First-principles data

Formula; Symmetry; Method; Reflectivity (450 nm) [%]; Reflectivity (550 nm) [%]; Reflectivity (633 nm) [%]; Reflectivity (650 nm) [%]
Pt2Cu3Ga; Pmm2; r2SCAN; 53; 60; 61; 61